According to G0W0 from r2SCAN, with spin-orbit coupling where it matters, averaged at 300 K, over all directions, Sr3PbSeS3 (space group P4/nmm) has a direction-averaged hole mass from G0W0 of 0.17 m_e.
At the G0W0 from r2SCAN, with spin-orbit coupling where it matters, averaged at 300 K, over all directions level, Y2Zr4O11 (space group Cm) (start: r²SCAN, carriers: holes) shows a direction-averaged hole mass from G0W0 of 2.27 m_e.
In experiments on SiC (α, P63mc), the hole mass is 1 m_e (weighted average). According to G0W0 from r2SCAN, with spin-orbit coupling where it matters, averaged at 300 K, over all directions, orthorhombic silicon carbide (space group Pbca) has a direction-averaged hole mass from G0W0 of 0.82 m_e.
According to G0W0 from r2SCAN, with spin-orbit coupling where it matters, averaged at 300 K, over all directions, HfZrO4 (space group Pmma) (start: r²SCAN, carriers: holes) has a direction-averaged hole mass from G0W0 of 2.04 m_e.
According to G0W0 from r2SCAN, with spin-orbit coupling where it matters, averaged at 300 K, over all directions, Ca2SnTeO7 (space group Imma) (start: r²SCAN, carriers: holes) has a direction-averaged hole mass from G0W0 of 2.06 m_e.
According to G0W0 from r2SCAN, with spin-orbit coupling where it matters, averaged at 300 K, over all directions, cubic In₈As₇P (space group F4̄3m) has a direction-averaged hole mass from G0W0 of 0.44 m_e.
At the G0W0 from r2SCAN, with spin-orbit coupling where it matters, averaged at 300 K, over all directions level, monoclinic HgAg₂GeTe₂S₂ (space group C2) shows a direction-averaged hole mass from G0W0 of 0.53 m_e.